Computed values

We ran DFT-HSE06 on monoclinic magnesium zinc hafnium oxide MgZnHfO$_{4}$ in Cm and found that its formation energy referenced to the C2/m phases of Zn$_{2}$HfO$_{4}$ and Mg$_{2}$HfO$_{4}$ is 2.936 meV/atom.